First-principles data

Q: What does Boltzmann equation in r²SCAN, with Ti's mass set to 178.5 give for Cu2TiSe3 [C2/m] (temperature: 300, mass of: Ti, mass: 178.5)?
A: The r2SCAN Boltzmann-transport lattice thermal conductivity κ_lat at 300 K, averaged over x, y and z, with the mass of one element artificially changed is 2.20 W/m-K, the largest principal value of the r2SCAN BTE lattice thermal conductivity tensor at 300 K with the mass of one element artificially altered is 2.80 W/m-K, the lattice thermal conductivity along the least conductive direction at 300 K (BTE, r2SCAN, one element's atomic mass modified) is 1.41 W/m-K, the κ_lat anisotropy ratio (max/min) at 300 K from the r2SCAN phonon BTE with mass substitution on a single element is 1.99, the direction-averaged κL at 300 K without isotope scattering (r2SCAN phonon BTE, modified atomic mass for one element) is 2.21 W/m-K and the mean fractional linewidth ⟨Γ/ω⟩ at T = 300 K from the phonon BTE (r2SCAN, one element assigned a different mass) is 3.66 %.

Q: What does r²SCAN give for the (10-10) surface of Li3FeF6 [R-3]?
A: The specific surface energy is 0.5 J/m².

Task: estimate the r²SCAN result for the (101) surface of B2AsP [I-42d] (remark: may be polar).
Answer: specific surface energy 2.0 J/m²

Task: estimate the r²SCAN result for a (112) slab of LiSrIn4 [Immm, orthorhombic].
Answer: specific surface energy 0.7 J/m²

Q: What does Boltzmann equation in r²SCAN give for Na2VO3 [C2/c, monoclinic] (temperature: 300) (remark: without scattering by spins)?
A: The direction-averaged lattice contribution to the thermal conductivity at 300 K from Boltzmann transport theory at the r2SCAN level is 3.87 W/m-K, the r2SCAN phonon thermal conductivity κph in the direction of poorest heat conduction at 300 K is 3.34 W/m-K and the maximum-to-minimum directional phonon thermal conductivity ratio at 300 K from the r²SCAN functional is 1.32.

Task: estimate the HSE06 result for YCu3Te3 [R-3, rhombohedral].
Answer: Δn at 193 nm (HSE06 bands) 0.062 and 193 nm refractive index calculated with the HSE06 hybrid functional 1.80

Q: What does a photodiode's simulation (drift-diffusion, with HSE06's gap and carriers and r²SCAN+rVV10's spectrum) give for AuAsS [Pca21]?
A: The bandwidth (BW) as a photodiode is 9.67 GHz, the bandwidth × quantum efficiency is 9.54 GHz, the saturation current density J_sat is 1169.9 A/cm² and the photodiode quantum efficiency (QE) at 980 nm is 99 %.

Task: estimate the r²SCAN+rVV10 result for Bi2O2S (bismuth oxysulfide) [I4/mmm, tetragonal].
Answer: ρ_calc 9.16 g/cc, energy above the convex hull of competing phases -45 meV atom⁻¹ and cohesive energy per atom 3.89 eV/atom

Q: What does r²SCAN give for the (312) surface of CdZn4Se5 [I-4]?
A: The specific surface energy is 0.4 J/m².

Q: What does G₀W₀@r²SCAN (with r²SCAN's spin-orbit coupling added) give for Ca3Nb2O8 [I41/a, tetragonal]?
A: The calculated direct QP gap (G₀W₀+SOC) is 5.80 eV and the calculated minimum direct gap minus fundamental gap from G0W0 with spin-orbit coupling is 0.03 eV.

Task: estimate the r²SCAN+rVV10 result for a (11-2) slab of KSbS2 [C2/c, monoclinic].
Answer: specific surface energy 0.3 J/m²

Q: What does r²SCAN give for NbIr [Pmma, orthorhombic]?
A: The G-modulus is 94 GPa and the Young's modulus E is 254 GPa.
As measured, NbIr (L1_0, P4/mmm) has a Young's modulus of 268 GPa.

Task: estimate the r²SCAN+rVV10 result for BiSbTeSe2 [R3m, rhombohedral].
Answer: ΔEf -0.3 eV/atom

Task: estimate the derived from AMSET without the carriers' screening of phonons (r²SCAN's bands fitted to HSE06's, with spin-orbit coupling), and from the phonons' Boltzmann equation (r²SCAN) result for ordered Mg0.25Zn0.75O [Cm, monoclinic].
Answer: maximum p-type thermoelectric figure of merit at 900 K (κL scaled from 300 K) 0.068

Q: What does perturbation theory (r²SCAN) give for HgZn2Te3 [Cc, monoclinic]?
A: The high-frequency dielectric constant used as input to AMSET is 9.4.

Task: estimate the r²SCAN result for Mg2Si [Fm-3m].
Answer: highest principal lattice thermal conductivity (LTC) at 300 K from an r2SCAN phonon BTE calculation 12.44 W/m-K and r2SCAN gain in phonon thermal conductivity at 300 K with all elements monoisotopic 8.7 %